Simulation summary

crystal & space group & system & theory & result \\
\hline
ZnC$_2$N$_2$S$_2$ & C2/m, #12 & - & LDA & CBM effective mass 0.99 m0 \\
KLiWO4 & I-4 & - & PET-OMat-S (machine-learned potential) & lowest zone-centre optic mode frequency (negative when imaginary) 81.01 cm-1 \\
Na$_2$Cs$_2$STe & P4mm, #99 & - & PBEsol & lowest zone-centre optic mode frequency (negative when imaginary) 43.13 cm-1; average ε$_∞$ 4.292; direction-averaged lattice contribution to the thermal conductivity at 300 K 0.701 W m⁻¹ K⁻¹; κ$_L$ (⊥ c, 300 K) 0.791 W m⁻¹ K⁻¹; c-axis lattice thermal conductivity at 300 K 0.519 W m⁻¹ K⁻¹; mean phonon thermal conductivity κ$_{ph}$ at 300 K, excluding phonon-isotope scattering 0.702 W m⁻¹ K⁻¹ \\
Mg$_2$SeS & P3m1, #156 & 3:3 superlattice & PBEsol & direction-averaged lattice contribution to the thermal conductivity at 300 K 9.624 W m⁻¹ K⁻¹; κ$_L$ (⊥ c, 300 K) 12.14 W m⁻¹ K⁻¹; c-axis lattice thermal conductivity at 300 K 4.589 W m⁻¹ K⁻¹; mean phonon thermal conductivity κ$_{ph}$ at 300 K, excluding phonon-isotope scattering 10.07 W m⁻¹ K⁻¹ \\
Ti2IrCo5 & Amm2 & - & PBEsol & lowest zone-centre optic mode frequency (negative when imaginary) 108.8 cm-1 \\
Ag$_3$CdPt$_6$ & Pm, #6 & - & PBEsol & lowest zone-centre optic mode frequency (negative when imaginary) 37.16 cm-1 \\
strontium hafnium oxide (SrHfO$_3$) & Cmcm, #63 & -1% isotropic strain within the (001) plane & PET-MAD-S 1.6+D3(BJ) (machine-learned potential) & cell volume per atom 13.4 Å3/atom \\
Mn$_7$Co & Fm$\bar{3}$m, #225 & - & PBEsol & c$_{44}$ 228.6 GPa; largest atomic spin magnetic moment 0.905 Bohr magnetons; ν$_H$ 0.237; speed of sound (longitudinal, polycrystalline) 7.323 km s⁻¹; transverse acoustic velocity v$_T$ in polycrystalline form 4.298 km s⁻¹; Debye temperature from elastic wave velocities 652.3 K \\